Calculated properties

Au4 Ba1 Cd2 (space group #58) by r²SCAN → theoretical energy gap 0.0 eV